Compound; Symmetry; Case; Theory; Remark; Conduction-band effective mass [m0]
Mg6S5Te; C222, No. 21; -; DFT-PBEsol; -; 0.27
ordered In0.5Ga0.5S; C2/m, No. 12; -; PBEsol+D3; -; 0.17
KFeGaH6; C2, No. 5; -; DFT-r2SCAN; -; 1.29
HgZn2SSe2; Cm, No. 8; -; HISS; -; 0.13
SrCa4Bi2O2; Pmm2, No. 25; -; DFT-r2SCAN; -; 0.20
AcFBrI; R3m, No. 160; two-dimensional (2D) nanosheet, 2 monolayers; r2SCAN+D3(BJ); -; 0.58
α-ZrNCl; Pmmn, No. 59; -; rVV10; doubtful; 0.54
Te2AsPS; C2/m, No. 12; -; r2SCAN+D3(BJ); -; 0.13
ordered Mg0.25Cd0.75S0.25Te0.75; P3m1, No. 156; -; mBEEF; -; 0.14
LiZnCl3; Cmc21, No. 36; -; DFT (LDA); -; 0.43
InSbTe3; Pnma, No. 62; two-dimensional (2D) nanosheet, 4 monolayers; r2SCAN+rVV10+SOC; -; 0.32
ordered Zn0.6Cd0.4S0.8Se0.2; P1, No. 1; -; DFT-PBEsol; -; 0.13
ordered Ga0.6Al0.4As0.6P0.2Sb0.2; C2, No. 5; -; DFT-r2SCAN; -; 0.11
ordered Zn0.5Cd2.5BeS2Te2; Cm, No. 8; -; DFT-r2SCAN; -; 0.17
RbZnP; P-6m2, No. 187; -; r2SCAN+D3(BJ); -; 0.19
Ta2NbSe6H3; Cm, No. 8; -; mBEEF; doubtful; 0.60
RbVN2; I-42d; -; rMS-RPBEl; -; 0.29
CoS2O6F2; P-3; -; LDA+U; doubtful; 5.45
ordered Mg0.25Zn0.75Se0.25Te0.75; Pmm2, No. 25; -; DFT-PBEsol; -; 0.11
LaY2In3Se6; C2/m, No. 12; -; DFT-r2SCAN; doubtful; 0.85
CsIBrF; I4/mmm, No. 139; -; DFT (LDA); -; 0.33
BaBePH; P3m1, No. 156; -; DFT-r2SCAN; -; 0.88
monoclinic LaS2; -; -; DFT-PBEsol; -; 0.40
Tl2GeF6; Fm-3m, No. 225; -; DFT-PBEsol; -; 0.57